First-principles data

At the r2SCAN meta-GGA level, Os diffusing by the vacancy mechanism in niobium diboride (NbB2) (P6/mmm, No. 191) (Nb-site substitutional–vacancy pair, vacancy also on the Nb site) (remark: not checked against measurements; the ideal crystal is unstable in this method; activation energies built on it missed their lab check) shows an E_m in the (001) plane of 4.54 eV, an E_m (3D), upper bound of 7.36 eV and an E_saddle,max (solute hops) − E_min (solute–vacancy pair) of 2.79 eV.
According to HSE06 on r²SCAN geometries, Si diffusing by the vacancy mechanism in zirconium boride (ZrB2) (P6/mmm, No. 191) (Zr-site substitutional–vacancy pair, vacancy also on the Zr site) (remark: not checked against measurements; a hybrid on so coarse a k-mesh is unreliable in a metal; activation energies built on it missed their lab check) has an E_m in the (001) plane of 4.64 eV and an E_saddle,max (solute hops) − E_min (solute–vacancy pair) of 4.64 eV.
According to rev-vdW-DF2, diffusion of the interstitial C along the coincidence interface of Al3Sc(111) with two sheets of graphene (3:16 surface unit cell match, twist angle 30°, graphene strain 1.8% and 1.8%) (remark: the same calculation in r2SCAN missed its lab check; an idealized interface) has a migration barrier along [10-1] of 1.45 eV, a migration barrier along [-12-1] of 1.45 eV, a lowest activation energy for migration along the boundary minus that in the bulk of -0.32 eV and a migration barrier in the easiest direction minus the bulk's, plus the segregation energy of -0.92 eV.
According to optB86b-vdW on r²SCAN geometries, Al migration by the interstitial mechanism in Mo3Si (Pm-3n) (remark: not checked against measurements; a lower path may be missing) has a 3D migration barrier of 1.39 eV, a formation energy of the highest transition state for Al migration, referenced to bulk Al of 7.11 eV and an interstitial migration energy E_m along a path that never takes a substitutional site of 1.35 eV.
At the DFT (PBEsol) level, diffusion of the pair of substitutional Cl and a vacancy on Ru sites along the Σ5 (210)[001] symmetric tilt grain boundary in CsCl-type RuAl (remark: not checked against measurements) shows a migration barrier along [1-20] of 4.18 eV.
At the DFT (PBEsol) level, diffusion of the interstitial N along the coincidence interface of tetragonal WSi2(110) with Si-terminated 3C-SiC(111) (commensurate 4:9 interface supercell, rotated 0.2°, SiC strained -1.7%/-2.5%) (remark: the same calculation in r2SCAN missed its lab check; an idealized interface) shows a migration barrier along [-111] of 1.68 eV, an E_m in the plane, perpendicular to [-111] of 1.68 eV, a lowest activation energy for migration along the boundary minus that in the bulk of 0.82 eV and a migration barrier in the easiest direction minus the bulk's, plus the segregation energy of -2.73 eV.
At the DFT (PBEsol) level, interstitial B (B_{i}) diffusion in bromellite (beryllium monoxide) (path: the lowest for long-range travel, charge +3) (remark: depends on the cell's size; not checked against measurements) shows an activation energy for migration of 1.88 eV, an activation volume for migration (positive when the barrier increases with pressure) of 7.2 Å³, a slope of migration energy vs. tensile biaxial strain in the (001) plane of -156 meV/%, a lower limit over orientations of the slope of hopping barrier versus tensile strain, uniaxial loading along [100] of -95 meV/% and a (∂E_m/∂ε)_max over orientations, uniaxial stress along [100], tension positive of -34 meV/%.
At the DFT (PBEsol) level, diffusion of the pair of substitutional As and a vacancy on Si sites along the coincidence interface of C54 TiSi2(001) with Si-terminated 3C-SiC(111) (matched at 3:7 surface cells, rotated by 10.7°, SiC strained by 1.6% and 1%, with a the shortest axis and c the longest) (remark: the same calculation in r2SCAN missed its lab check; an idealized interface) shows a migration barrier along [110] of 1.80 eV, an E_m in the plane, perpendicular to [110] of 1.80 eV, a lowest activation energy for migration along the boundary minus that in the bulk of 1.02 eV and a migration barrier in the easiest direction minus the bulk's, plus the segregation energy of -0.87 eV.
According to RPBE on r²SCAN geometries, Si diffusing by the vacancy mechanism in nickel monoaluminide (NiAl) (Pm-3m, No. 221) (from substitutional Si on the Ni sublattice plus an Ni vacancy, the most stable pair having Si on an Al site) (remark: not checked against measurements; an upper bound; activation energies built on it missed their lab check) has a 3D migration barrier of 1.83 eV and an E_saddle,max (solute hops) − E_min (solute–vacancy pair) of 0.92 eV.
According to DFT (PBEsol), diffusion of the pair of substitutional Mn and a vacancy on Al sites along the Σ5 (310)[001] symmetric tilt grain boundary in CsCl-type IrAl (remark: not checked against measurements) has a migration barrier along [001] of 1.13 eV.
At the optB86b-vdW on r²SCAN geometries level, Ag migration by the vacancy mechanism in IrSi (Pnma) (on Ir's site, paired with a vacancy of Ir, axes b < a < c) (remark: not checked against measurements; an upper bound; activation energies built on it missed their lab check) shows a migration energy along [010] of 2.94 eV, an upper bound on the migration barrier within the (001) plane of 3.19 eV, an E_m (3D), upper bound of 3.19 eV and an E_saddle,max (solute hops) − E_min (solute–vacancy pair) of 2.41 eV.
At the PBEsol on r²SCAN geometries level, Rh diffusing by the vacancy mechanism in niobium disilicide (NbSi2) (P6_222, No. 180) (Nb-site substitutional–vacancy pair, vacancy also on the Nb site) (remark: not checked against measurements; an upper bound; activation energies built on it missed their lab check) shows a migration energy along [001] of 4.97 eV, an E_m (3D), upper bound of 5.09 eV and an E_saddle,max (solute hops) − E_min (solute–vacancy pair) of 4.02 eV.
At the r2SCAN meta-GGA level, Sc diffusing by the vacancy mechanism in zirconium(IV) carbide (ZrC) (Fm-3m, No. 225) (Zr-site substitutional–vacancy pair, vacancy also on the Zr site) (remark: not checked against measurements; a lower path may be missing; activation energies built on it missed their lab check) shows a 3D migration barrier of 5.30 eV and an E_saddle,max (solute hops) − E_min (solute–vacancy pair) of 4.11 eV.
According to RPBE on r²SCAN geometries, Y diffusing by the vacancy mechanism in elemental rhodium (Rh) (Fm-3m, No. 225) (Rh-site substitutional–vacancy pair, vacancy also on the Rh site) (remark: not checked against measurements) has a 3D migration barrier of 1.65 eV, an E_saddle,max (solute hops) − E_min (solute–vacancy pair) of 0.39 eV and an impurity–vacancy binding energy (positive if attractive) of 0.50 eV.
According to r2SCAN meta-GGA, Ge diffusing by the vacancy mechanism in ruthenium monosilicide (RuSi) (Pm-3m, No. 221) (Si-site substitutional–vacancy pair, vacancy also on the Si site) (remark: not checked against measurements; activation energies built on it missed their lab check) has a 3D migration barrier of 1.91 eV and an E_saddle,max (solute hops) − E_min (solute–vacancy pair) of 1.84 eV.
According to optB86b-vdW on r²SCAN geometries, Os diffusing by the vacancy mechanism in Ti2CN (I4_1/amd, No. 141) (ordered-alloy cell, substitutional defect at Ti as a complex with a Ti monovacancy) (remark: not checked against measurements; activation energies built on it missed their lab check) has a migration energy along [100] of 4.25 eV, an E_m (3D), upper bound of 4.37 eV and an E_saddle,max (solute hops) − E_min (solute–vacancy pair) of 3.80 eV.
According to optB86b-vdW on r²SCAN geometries, Nb diffusing by the vacancy mechanism in hafnium(III) nitride (HfN) (Fm-3m, No. 225) (Hf-site substitutional–vacancy pair, vacancy also on the Hf site) (remark: not checked against measurements; activation energies built on it missed their lab check) has a 3D migration barrier of 4.61 eV and an E_saddle,max (solute hops) − E_min (solute–vacancy pair) of 4.61 eV.
According to r2SCAN meta-GGA, Y diffusing by the vacancy mechanism in RuTi (Pm-3m, No. 221) (from substitutional Y on the Ru sublattice plus an Ru vacancy, the most stable pair having Y on an Ti site) (remark: not checked against measurements; a structure wasn't relaxed in its final electronic state; an upper bound; activation energies built on it missed their lab check) has a 3D migration barrier of 4.52 eV and an E_saddle,max (solute hops) − E_min (solute–vacancy pair) of 2.00 eV.
At the RPBE on r²SCAN geometries level, Ag migration by the vacancy mechanism in Ru2Al3 (I4/mmm) (on Ru's site, paired with a vacancy of Ru) (remark: not checked against measurements; an upper bound; activation energies built on it missed their lab check) shows an E_m in the (001) plane of 3.10 eV, an E_m (3D), upper bound of 6.13 eV and an E_saddle,max (solute hops) − E_min (solute–vacancy pair) of 1.95 eV.
According to optB86b-vdW on r²SCAN geometries, Fe diffusing by the vacancy mechanism in molybdenum mononitride (MoN) (Pnma, No. 62) (substituting for Mo, with an Mo vacancy partner, cell setting b < c < a) (remark: not checked against measurements; the perfect host can distort, which makes this less sure; activation energies built on it missed their lab check) has a migration energy along [010] of 2.29 eV, an upper bound on the migration barrier within the (100) plane of 2.74 eV, an E_m (3D), upper bound of 3.11 eV and an E_saddle,max (solute hops) − E_min (solute–vacancy pair) of 1.20 eV.
According to optB86b-vdW on r²SCAN geometries, Ca diffusing by the vacancy mechanism in cobalt disilicide (CoSi2) (Fm-3m, No. 225) (Si-site substitutional–vacancy pair, vacancy also on the Si site) (remark: not checked against measurements; an upper bound; activation energies built on it missed their lab check) has a 3D migration barrier of 3.11 eV.
At the r2SCAN meta-GGA level, diffusion of the W vacancy along the (103)[010] symmetric tilt grain boundary in C11b WSi2 (remark: not checked against measurements) shows a migration barrier along [010] of 4.52 eV, a migration barrier along [-301] of 7.24 eV, a lowest activation energy for migration along the boundary minus that in the bulk of -1.88 eV and a migration barrier in the easiest direction minus the bulk's, plus the segregation energy of -2.79 eV.
At the RPBE on r²SCAN geometries level, K diffusing by the vacancy mechanism in niobium subnitride (Nb2N) (P-31m, No. 162) (Nb-site substitutional–vacancy pair, vacancy also on the Nb site) (remark: not checked against measurements; activation energies built on it missed their lab check) shows an E_m in the (001) plane of 4.34 eV, an E_m (3D), upper bound of 4.57 eV and an E_saddle,max (solute hops) − E_min (solute–vacancy pair) of 3.79 eV.
At the optB86b-vdW on r²SCAN geometries level, In diffusing by the vacancy mechanism in hafnium(IV) carbide (HfC) (Fm-3m, No. 225) (C-site substitutional–vacancy pair, vacancy also on the C site) (remark: not checked against measurements; activation energies built on it missed their lab check) shows a 3D migration barrier of 3.63 eV and an E_saddle,max (solute hops) − E_min (solute–vacancy pair) of 2.41 eV.
According to r2SCAN meta-GGA, diffusion of the pair of substitutional Mo and a vacancy on Si sites in bulk C54 TiSi2 (remark: not checked against measurements) has a diffusion barrier of 1.20 eV.
According to RPBE on r²SCAN geometries, Cd diffusing by the vacancy mechanism in tantalum(IV) carbide (TaC) (Fm-3m, No. 225) (Ta-site substitutional–vacancy pair, vacancy also on the Ta site) (remark: not checked against measurements; an upper bound; activation energies built on it missed their lab check) has a 3D migration barrier of 4.97 eV and an E_saddle,max (solute hops) − E_min (solute–vacancy pair) of 1.20 eV.
At the optB86b-vdW on r²SCAN geometries level, interstitial Ga (Ga_{i}) diffusion in dinickel silicide (Ni2Si) (Pnma, No. 62) (lattice constants ordered as b < a < c) (remark: not checked against measurements; a lower path may be missing) shows a migration energy along [010] of 1.12 eV, a 3D migration barrier of 1.28 eV, a formation energy of the highest transition state for Ga migration, referenced to bulk Ga of 4.63 eV and an interstitial migration energy E_m along a path that never takes a substitutional site of 0.54 eV.
According to DFT (PBEsol), diffusion of the N vacancy along the Σ13 (510)[001] symmetric tilt grain boundary in rock-salt TiN (remark: not checked against measurements) has a migration barrier along [001] of 1.63 eV, a migration barrier along [1-50] of 3.02 eV, a lowest activation energy for migration along the boundary minus that in the bulk of -2.08 eV and a migration barrier in the easiest direction minus the bulk's, plus the segregation energy of -2.14 eV.
According to r2SCAN meta-GGA, Rh diffusing by the vacancy mechanism in tungsten monocarbide (WC) (P-6m2, No. 187) (W-site substitutional–vacancy pair, vacancy also on the W site) (remark: not checked against measurements; activation energies built on it missed their lab check) has an E_m in the (001) plane of 3.96 eV, an E_m (3D), upper bound of 4.35 eV and an E_saddle,max (solute hops) − E_min (solute–vacancy pair) of 3.73 eV.
According to r2SCAN meta-GGA, vanadium diffusing by the vacancy mechanism in ditantalum carbide (Ta2C) (P-3m1, No. 164) (Ta-site substitutional–vacancy pair, vacancy also on the Ta site) (remark: not checked against measurements; activation energies built on it missed their lab check) has an E_m in the (001) plane of 3.28 eV, an E_m (3D), upper bound of 4.86 eV and an E_saddle,max (solute hops) − E_min (solute–vacancy pair) of 3.03 eV.
According to PBEsol on r²SCAN geometries, Os diffusing by the vacancy mechanism in vanadium aluminium carbide (V2AlC) (P6_3/mmc, No. 194) (Al-site substitutional–vacancy pair, vacancy also on the Al site) (remark: not checked against measurements; activation energies built on it missed their lab check) has an E_m in the (001) plane of 1.34 eV and an E_saddle,max (solute hops) − E_min (solute–vacancy pair) of 1.34 eV.
At the optB86b-vdW on r²SCAN geometries level, Zn diffusing by the vacancy mechanism in OsAl (Pm-3m, No. 221) (Al-site substitutional–vacancy pair, vacancy also on the Al site) (remark: not checked against measurements; an upper bound; activation energies built on it missed their lab check) shows a 3D migration barrier of 3.64 eV and an E_saddle,max (solute hops) − E_min (solute–vacancy pair) of 2.12 eV.